{"compound": "aqueous conversion of [Mn(HO2)3(H2O)3]⁻ (distorted octahedral, sextet, ligand bound by 2 O and 1 OH, protonated at O ×2 and coordinated O) to [Mn(HO2)2(H2O2)(OH)(H2O)]⁻ (trigonal bipyramidal, sextet, ligand bound by 2 O and 1 OH, protonated at O ×3 and coordinated O)", "system": "balanced by liquid water; ligand, in any protonation state: peroxide", "method": "LC-ωPBE-D3(BJ)/SMD//B3LYP-D4 with no outer waters", "remark": "not checked against measurements", "standard Gibbs energy change at 25 °C [kJ/mol]": -17.8}